Ta$_2$V$_3$W [R$\bar{3}$m, rhombohedral], +1% equibiaxial strain in (11$\bar{2}$0) | r2SCAN meta-GGA | strain normal to the (11-20) plane -0.997 %